Computed values

Task: estimate the r²SCAN+rVV10 result for tetragonal H$_2$SiCO (100) [P4/m].
Answer: ionization potential 5.30 eV

Q: What does r2SCAN meta-GGA give for the (112) surface of ZrTaRu2SbTe [P-4m2]?
A: The ionization potential is 4.00 eV.

Task: estimate the r2SCAN meta-GGA result for the (21-34) La3ErO6 surface [R-3] (remark: 4f levels left out).
Answer: ionization potential 4.26 eV

As measured, Xe (solid, Fm-3m) has an ionisation energy of 9.8 eV (4.2 K, photoemission).
Q: What does r²SCAN+rVV10 give for the (20-21) surface of hcp Xe [P63/mmc]?
A: The ionization potential is 7.89 eV.

Task: estimate the r2SCAN meta-GGA result for trigonal MgAs$_2$O$_6$ (10-12) [P-31m].
Answer: ionization potential 7.72 eV

Task: estimate the r2SCAN meta-GGA result for trigonal SrIr$_2$O$_6$ (10-11) [P-31m].
Answer: ionization potential 5.30 eV

Q: What does r²SCAN+rVV10 give for the (230) surface of ZnBe3Se4 [Pmn21]?
A: The ionization potential is 6.23 eV.

Q: What does r2SCAN meta-GGA give for tetragonal ordered In$_{0.5}$Al$_{0.5}$Cl$_2$ (001) [I4$_1$/a]?
A: The ionization potential is 7.22 eV.

Q: What does r2SCAN meta-GGA give for the (010) surface of In2WO6 [P212121]?
A: The ionization potential is 6.65 eV.

Q: What does r2SCAN meta-GGA give for w-boron monoarsenide (10-10)?
A: The ionization potential is 4.82 eV.

Q: What does r2SCAN meta-GGA give for orthorhombic K$_3$SeF (100) [Pnma]?
A: The ionization potential is 2.56 eV.

Task: estimate the r2SCAN meta-GGA result for triclinic CaNbO$_3$ (011) [P-1].
Answer: ionization potential 3.03 eV

Q: What does r2SCAN meta-GGA give for a (100) slab of pretulite (scandium(III) phosphate)?
A: The ionization potential is 7.93 eV.

Task: estimate the r2SCAN meta-GGA result for rhombohedral CuSiAsS (11-20) [R3m].
Answer: ionization potential 5.00 eV

Q: What does r²SCAN+U+rVV10 give for trigonal MnCrTiO$_7$ (0001) [P-3]?
A: The ionization potential is 9.00 eV.

Q: What does r²SCAN+rVV10 give for rhombohedral ordered SrTe$_{0.5}$S$_{0.5}$ (10-14) [R-3m]?
A: The ionization potential is 4.40 eV.